Calculated properties

a mean-field microkinetic model on RPBE//rev-vdW-DF2 (worse than guessing on published processes) predicts that two-step Ir-on-Ir(111) thermal ALD (pulse order [CpIr(CO)2] → HCOOH) (doses: 10 Pa for 2 s then 100 Pa for 10 s, with 5 s purges) (remark: this model missed its lab check; the precursor already loosens a ligand as it lands; the model has no sink for the precursor's carbon, so any that stays limits growth; no growth of Ir, with solid C favoured; that may be false, as this functional puts deposition too far uphill) has a net Ir deposition per ALD cycle at 200 °C of 0.00 atoms/nm², a net Ir deposition per ALD cycle at 300 °C of 0.00 atoms/nm² and a net Ir deposition per ALD cycle at 400 °C of 0.00 atoms/nm².
a mean-field microkinetic model on rev-vdW-DF2 (worse than guessing on published processes) predicts that AB-type thermal ALD of IrSi (A = Ir(Cp)(CO)2, B = SiH₃Cl) on Si-terminated IrSi(011) (cell axes b < a < c) (doses: 10 Pa for 2 s then 100 Pa for 10 s, with 5 s purges) (remark: this model missed its lab check; growth from the precursor alone may be false; the precursor already loosens a ligand as it lands; the model has no sink for the precursor's carbon, so any that stays limits growth; some by-products' volatility is assumed; self-limited growth, off the film's composition, with solid SiC favoured) has a net Ir deposition per ALD cycle at 400 °C of 12 atoms/nm² and a net Si deposition per ALD cycle at 400 °C of 20 atoms/nm².